Calculated properties

HSE06 hybrid DFT predicts that In on Si's site next to a vacancy of Si in diamond cubic Si (space group Fd-3m) (net spin 0 μB at charge +1 and 1 μB at charge 0) (remark: it has rearranged away from the named sites; such values missed their lab check) has an emission FWHM at 0 K for electron capture in charge state +1 of 0.06 eV and a PL band width W(0 K) for hole capture by the 0 state of 0.07 eV.
DD-r²SCAN gives a Pd substitutional on Si (Pd_Si) in beta-trisilicon tetranitride (total spin moment of 1 μB in the +1 charge state and 2 μB in the 0 charge state) (remark: the spin is unsure; such values missed their lab check) an emission FWHM at 0 K for electron capture in charge state +1 of 0.46 eV.